DFT results

Task: estimate the HSE06-D3(BJ)//r2SCAN+rVV10 result for the reaction C2H5* → C2H5(g) (desorption of a radical) at a surface In atom at the trench's edge on otherwise clean InAs(001) with the β2(2×4) reconstruction (a neighbouring As bears nothing, 2.96 nm² cell) (remark: not checked against measurements).
Answer: desorption energy 1.23 eV